Computed values

We ran r2SCAN meta-GGA on orthorhombic Ca2ZnO3 in Immm, orthorhombic and found that its theoretical minimum direct band gap is 3.68 eV.
When monoclinic Cs3InSe3 in C2/m, monoclinic is calculated with HSE06 hybrid DFT, the theoretical minimum direct band gap is 3.00 eV and the theoretical band gap with SOC is 2.96 eV.
When triclinic C13H17ClN4O3 in P-1, triclinic is calculated with r2SCAN+rVV10, the theoretical minimum direct band gap is 2.52 eV.
When CsHgRhF6 in P312 is calculated with HSE06 hybrid DFT, the theoretical minimum direct band gap is 3.65 eV, the theoretical band gap with SOC is 3.43 eV and the theoretical smallest direct gap including spin–orbit coupling (SOC) is 3.54 eV.